DFT results

Q: What does r²SCAN+rVV10 give for the reaction O-H* + O-Hf(NEtMe)3* → (O)2Hf(NEtMe)2* + HNEtMe (later ligand exchange; following O-H* + Hf(NEtMe)4 → O-Hf(NEtMe)3* + HNEtMe; the grafted Hf is bonded to two O of the surface) on hydroxylated m-HfO2(-111) with 2.3 terminal and 2.3 bridging OH groups per nm² (1.31 nm² supercell) (remark: this method missed its lab check on barriers; a higher saddle may lie on the way; the path ends above the lowest product, and the step's own rise may be far lower)?
A: The overall barrier (largest rise from any state to a later one, desorption included) is 1.58 eV.

Q: What does HSE06 ΔSCF on r²SCAN+rVV10 geometries give for a C atom (bonded to 2 H, O and C; C-O 1.45 Å, C-C 1.51 Å; one of 2 alike) of intact adsorbed Si(OEt)4 on β-Si3N4 (0001) surface without adsorbates (surface concentration Γ = 0.67 nm⁻²) (remark: not checked against measurements; the surface is metastable, as it has a lower form; partly dissociated, with a bond stretched by over 18%)?
A: The core-level C 1s binding-energy shift (relative to C bonded to 2 H, O and C in gaseous Si(OEt)4) is 0.06 eV.

Q: What does DFT-r2SCAN give for Ta on W's site in amorphous Ta40W35Si25 (mean over sites) (remark: not checked against measurements; a learned potential made the glass; only 2 sites gave a value; sites were chosen for an easy hop of the host's atom)?
A: The binding energy to a neighbouring W vacancy (positive if they attract) is -0.03 eV, the barrier to hop into a neighbouring W vacancy is 1.28 eV and the activation energy of the vacancy hop relative to W's own (barrier difference less binding) is -0.25 eV.

Q: What does ωB97M-V/SMD//B3LYP-D4 give for aqueous Si-Si bond oxidation by H2O2 with added NH3 in the SiH(SiH3)F-SiH3 cluster used to model silicon (multi-step oxidation pathway, 3 extra explicit waters, 1 mol L⁻¹ pre-associated etchant) (remark: this method missed its lab check)?
A: The Gibbs energy barrier at 25 °C (largest rise from the reactants or any minimum reached first) is 35.8 kJ/mol and the log10 of the Eyring rate per bond in s⁻¹ (25 °C, 1 mol/L of preassociated etchant) is 6.5.

Task: estimate the DFT-r2SCAN result for an N dangling bond backed by two Si in which Se replaces the N, close to the interface of Si3N4 and the polar faces of GaN (2.5 Å into amorphous Si3N4 from interface 2 (N face, (000-1), of GaN)) (remark: one site in one model; shallow levels aren't counted).
Answer: stable charge with the Fermi level at the VBM of GaN 2 e and stable charge with the Fermi level at the CBM of GaN 0.00 e

Q: What does r²SCAN-D4//ωB97X-D3(BJ) (ωB97X-V for some structures) give for the gas-phase oxidative addition Ru(PhEt) + SiHCl3 → RuH(SiCl3)(PhEt) (PhEt: ethylbenzene) (remark: the same calculation in ωB97M-V missed its lab check on transition metals' reaction enthalpies; an atom bridges the metal and another atom in the product)?
A: The reaction enthalpy at 298 K is -279.2 kJ/mol.

Task: estimate the PBEsol on rescaled r²SCAN geometries result for N_i in TiSi2 (No. 63) (NH3 and H2 partial pressures of 1 bar each, compound formation neglected) (remark: not checked against measurements).
Answer: log10 of the solubility in N atoms per host atom (100 °C) -24.6, log10 of the solubility in N atoms per host atom (400 °C) -13.4 and log10 of the solubility in N atoms per host atom (800 °C) -7.9

Q: What does DFT-r2SCAN give for an In atom (bonded to 5 O; 3.72 Å from the defect) at an O vacancy (charge +2; the missing O was bonded to 3 In; nearest metals In at 2.0 Å, In at 2.1 Å, In at 2.2 Å, In at 3.4 Å and In at 3.6 Å) in amorphous In2O3 (a-In2O3) (remark: such values missed their lab check, which had only other elements; a learned potential made the glass)?
A: The quadrupole coupling C_Q of ¹¹⁵In is -112 MHz and the field-gradient asymmetry η is 0.89.

Task: estimate the DD-PBE0 on HSE06 geometries result for Ta_i in alpha-Al2O3 (No. 167) (q = 0, S = 1/2, approximately C1 symmetry).
Answer: net spin on all the Al atoms 0.07 electrons, net spin on all the O atoms 0.26 electrons and net spin on all the Ta atoms 0.68 electrons

Q: What does RPBE on r²SCAN geometries give for Mg_Al in V2AlC (No. 194) (remark: not checked against measurements)?
A: The solution energy (against bulk Mg and bulk Al) is 1.09 eV.

Task: estimate the DFT-HSE06 result for vacancy-mediated aluminum diffusion on the calcium sublattice in fluorite CaF2 (path: the lowest for long-range travel, charge -1) (remark: a rival form or path lies close; not checked against measurements).
Answer: lowest principal value of the saddle's elastic dipole less the ground state's orientation average (positive if it expands the crystal) -5.2 eV, middle principal value of the saddle's elastic dipole less the ground state's orientation average (positive if it expands the crystal) 3.6 eV and highest principal value of the saddle's elastic dipole less the ground state's orientation average (positive if it expands the crystal) 12.7 eV

Task: estimate the HSE06 on r²SCAN geometries result for antimony-doped GeO2 in the rutile (P42/mnm) structure (Sb on 4.17% of Ge sites, 1.5×10²¹ Sb atoms per cm³) (periodically repeated neutral dopants, lattice constants fixed at the undoped r2SCAN values, no SOC) (remark: this method missed its lab check).
Answer: rise of the absorption edge (undoped host with as many electrons in rigid bands) 1.543 eV, optical effective mass (undoped host with as many electrons in rigid bands) 0.471 m_e and unscreened plasma energy (undoped host with as many electrons in rigid bands) 2.09 eV

Task: estimate the DFT-r2SCAN result for the (v_Ga–S_N) defect complex in α-GaN (most stable configuration of each charge state) (remark: the spin is unsure; not checked against measurements).
Answer: relaxation volume (charge +1, Fermi level at the valence band top) 9.9 Å³, relaxation volume (charge +1, Fermi level at the conduction band bottom) 15.6 Å³, slope of the formation energy with tensile biaxial strain in the (001) plane (charge +1, Fermi level at the valence band top) -281 meV/% and slope of the formation energy with tensile strain under uniaxial stress along [100] (charge +1, Fermi level at the valence band top) -95 meV/%

Task: estimate the RPBE//rev-vdW-DF2 result for the reaction O3* → O2* + O* on Rh(211) precovered with 1.7 hfac per nm² (1.78 nm² cell, hfac: hexafluoroacetylacetonate) (remark: the layer has a lower arrangement that the search missed; the search may have missed a lower arrangement of the layer).
Answer: reverse activation barrier from the separately adsorbed products 2.40 eV and energy of the transition state relative to the gas-phase reactant -2.30 eV

Q: What does rev-vdW-DF2 give for SiH3SiH2 on Si-precovered (11.8 nm⁻²), Si-terminated TaSi2(10-12) (supercell area of 1.53 nm²) (remark: this method missed its lab check on clean surfaces)?
A: The formation energy (against SiH4(g) and H2(g)) is -0.96 eV.

Task: estimate the r²SCAN ΔSCF on r²SCAN+rVV10 geometries result for an N atom (in C4H11N2Zr; bonded to 2 C and Zr) of the adsorbed product of the step O-Zr(NMe2)3* → O-Zr(NMe2)(NMeCH2)* + HNMe2 (earlier: Zr(NMe2)4 binds at O-H and loses NMe2 as HNMe2) on OH-terminated m-ZrO2(-111) (4.5 bridging OH nm⁻²) (surface concentration Γ = 0.75 nm⁻²) (remark: its lab check passed, but had no case like this; the product may have lower forms).
Answer: core-level N 1s binding energy (from the vacuum level of the adsorbate-free surface, calibrated to one measured line) 401.89 eV

Q: What does DFT-HSE06 give for (V_O + H) near the interface of amorphous SiO2 with overlying monoclinic HfO2(001) (d = 0.5 Å from interface 2 into m-HfO2) (remark: one site in one model; a metastable level; this method missed its lab check)?
A: The transition level above valence band of monoclinic HfO2 (+1/0) is 4.61 eV and the transition level above valence band of monoclinic HfO2 (0/-1) is 3.91 eV.

Q: What does HSE06 on r²SCAN geometries give for a Zn atom (bonded to 4 O at 1.91 to 2.20 Å) in amorphous Ga-Zn oxide (Ga:Zn = 1:2) (defect-free, quenched sample 3) (remark: such values missed their lab check; a learned potential made the glass)?
A: The quadrupole coupling C_Q of ⁶⁷Zn is 21.6 MHz.

Q: What does PBEsol on HSE06 geometries give for Co_Si in zinc-blende SiGe (an ordered alloy, charge -1, spin 1, about Cs symmetry, nucleus: Si with 4 Ge at 2.39 to 2.41 Å, 3.93 Å from the atom with the most spin, mean of 4 alike)?
A: The net spin on the atom (in its Voronoi cell) is 0.028 electrons.

Task: estimate the rev-vdW-DF2//r²SCAN+rVV10 result for the reaction Zr(OCH3)2* + 2 F* → Zr vacancy + ZrF2(OCH3)2(g) at a top Zr atom (originally bonded to 6 F) on non-crystalline ZrF4 (1.39 nm² supercell) (remark: not checked against measurements; one site of one small amorphous model).
Answer: desorption energy of the etch product 2.98 eV

Q: What does rev-vdW-DF2//r²SCAN+rVV10 give for the reaction CoCp(CO)2 → Co(C5H5)(CO)* + CO* (dissociative adsorption) on clean Ta(110) (1.23 nm² supercell) (remark: not checked against measurements)?
A: The adsorption energy before reaction (negative if bound) is -5.79 eV, the reaction energy (from the separated reactants to the product) is -5.41 eV and the reaction energy (from the separated reactants to the product, at the best site found) is -5.95 eV.

Q: What does PBEsol on rescaled r²SCAN geometries give for a free-standing (110) slab, 5.05 nm thick, of RhAl (No. 221) (24 atomic layers thick, [001] transport direction, T = 300 K) (remark: not checked against measurements)?
A: The ballistic conductance per width (Fermi level shifted by -0.2 eV) is 27.7 G₀/nm, the ballistic conductance per width (Fermi level shifted by -0.1 eV) is 29.5 G₀/nm, the ballistic conductance per width (Fermi level shifted by +0.1 eV) is 34.1 G₀/nm and the ballistic conductance per width (Fermi level shifted by +0.2 eV) is 40.2 G₀/nm.

Q: What does RPBE on r²SCAN geometries give for an added P atom in a-Ta4N5 (optimized from starting points in the largest free-volume pockets, avg. over sites) (remark: the same calculation in r2SCAN missed its lab check; a learned potential made the glass; some hops don't start from their lowest state; some hops end in hardly any well; an estimate, as the glass settled further at some sites; single hops understate the barrier to diffusion)?
A: The solution energy at the easiest hop's saddle (against bulk P) is 2.03 eV.

Q: What does DFT-r2SCAN give for an O atom (bonded to 3 Ga; 3.60 Å from the defect) at interstitial H (charge +1; as a hydroxyl; nearest metals Ga at 2.4 Å, Ga at 2.5 Å, Ga at 2.5 Å, Ga at 2.6 Å and Ga at 3.0 Å) in amorphous Ga2O3 (remark: not checked against measurements; a learned potential made the glass; without the cell's charged background, about 0.2 eV higher per unit of positive charge; with the core hole its sign may differ)?
A: The initial-state O 1s binding-energy shift (relative to its element's mean in the defect-free film) is -0.21 eV and the initial-state O 1s binding-energy shift (relative to the same atom without the defect) is 0.27 eV.